First-principles data

Calculations on Sc6RhAs2 (P-62m, #189) with DFT-r2SCAN yield a field gradient Vzz (Rh) of 10.2 ×10²¹ V/m², a field gradient's asymmetry (Rh) of 0.00, a field gradient Vzz (As) of -0.25 ×10²¹ V/m², a field gradient's asymmetry (As) of 0.00, a quadrupole coupling size (As) of 1.90 MHz and a highest NQR line (As) of 0.952 MHz.
Calculations on CsMgAlH6 (Imma, #74) with DFT-r2SCAN yield a field gradient Vzz (Cs) of 0.96 ×10²¹ V/m², a field gradient's asymmetry (Cs) of 0.20, a quadrupole coupling size (Cs) of 0.079 MHz, a highest NQR line (Cs) of 0.017 MHz, a field gradient Vzz (Mg) of -1.31 ×10²¹ V/m² and a field gradient's asymmetry (Mg) of 0.10.
Calculations on Cs2Y2Bi2S (I4/mmm, #139) with r2SCAN+rVV10 yield a field gradient Vzz (Bi) of -10.9 ×10²¹ V/m², a field gradient's asymmetry (Bi) of 0.00, a quadrupole coupling size (Bi) of 112 MHz, a highest NQR line (Bi) of 18.6 MHz, a field gradient Vzz (S) of 0.28 ×10²¹ V/m² and a field gradient's asymmetry (S) of 0.00.
Calculations on V2Mo6Cr (P-3m1, #164) with DFT-r2SCAN yield a field gradient Vzz (V) of 0.00 ×10²¹ V/m², a field gradient Vzz (Cr) of -0.12 ×10²¹ V/m², a field gradient's asymmetry (Cr) of 0.00, a quadrupole coupling size (Cr) of 0.426 MHz and a highest NQR line (Cr) of 0.213 MHz.
With DFT-r2SCAN, we obtain for Sc5CoIn2 (Pbam) a field gradient Vzz (Co) of 2.77 ×10²¹ V/m², a field gradient's asymmetry (Co) of 0.55, a quadrupole coupling size (Co) of 28.1 MHz, a highest NQR line (Co) of 5.83 MHz, a field gradient Vzz (In) of 9.15 ×10²¹ V/m² and a field gradient's asymmetry (In) of 0.20.
With r2SCAN+rVV10, we obtain for Bi4InS7 (Cm, #8) a field gradient Vzz (In) of -5.17 ×10²¹ V/m², a field gradient's asymmetry (In) of 0.63, a quadrupole coupling size (In) of 96.6 MHz and a highest NQR line (In) of 15.6 MHz.
With DFT-r2SCAN, we obtain for Hf3Fe2In (P4/mmm) a field gradient Vzz (Fe) of 1.59 ×10²¹ V/m², a field gradient's asymmetry (Fe) of 0.00, a field gradient Vzz (In) of -3.95 ×10²¹ V/m², a field gradient's asymmetry (In) of 0.00, a quadrupole coupling size (In) of 73.7 MHz and a highest NQR line (In) of 12.3 MHz.
With r2SCAN+rVV10, we obtain for C8H3BrS3 (P21/c) a field gradient Vzz (Br) of 76.6 ×10²¹ V/m², a field gradient's asymmetry (Br) of 0.07, a quadrupole coupling size (Br) of 571 MHz and a highest NQR line (Br) of 286 MHz.
With r2SCAN+rVV10, we obtain for RbTlSe2 (I4/mcm, #140) a field gradient Vzz (Rb) of 3.88 ×10²¹ V/m², a field gradient's asymmetry (Rb) of 0.00, a quadrupole coupling size (Rb) of 12.5 MHz, a highest NQR line (Rb) of 6.26 MHz, a field gradient Vzz (Tl) of -9.52 ×10²¹ V/m² and a field gradient's asymmetry (Tl) of 0.00.
Calculations on huntite-type YCr3(BO3)4 with r2SCAN+U yield a field gradient Vzz (Y) of -4.20 ×10²¹ V/m², a field gradient's asymmetry (Y) of 0.00, a field gradient Vzz (Cr) of -0.92 ×10²¹ V/m², a field gradient's asymmetry (Cr) of 0.41, a quadrupole coupling size (Cr) of 3.32 MHz and a highest NQR line (Cr) of 1.71 MHz.
Calculations on CaY5Ag4 (P4/mmm, #123) with DFT-r2SCAN yield a field gradient Vzz (Ca) of -1.24 ×10²¹ V/m², a field gradient's asymmetry (Ca) of 0.00, a quadrupole coupling size (Ca) of 1.23 MHz and a highest NQR line (Ca) of 0.263 MHz.
With DFT-r2SCAN, we obtain for AgZnGaAl2 (P21/m) a field gradient Vzz (Ag) of -3.17 ×10²¹ V/m², a field gradient's asymmetry (Ag) of 0.21, a field gradient Vzz (Zn) of 2.65 ×10²¹ V/m², a field gradient's asymmetry (Zn) of 0.46, a quadrupole coupling size (Zn) of 7.81 MHz and a highest NQR line (Zn) of 2.26 MHz.